First-principles data

Compound	Symmetry	Case	Functional	Four-phonon contribution to the total scattering rate of heat-carrying phonons at 300 K (BTE, r2SCAN+U) [%]	Mean free path at which the normalized cumulative κ_ph reaches 0.5 at 300 K in r²SCAN+U BTE calculations [nm]	Increase in κ_L for isotopically pure versus natural material at 300 K in r2SCAN+U [%]
copper monoxide	No. 131	temperature: 300	r2SCAN+U	9.0	83.2	3.0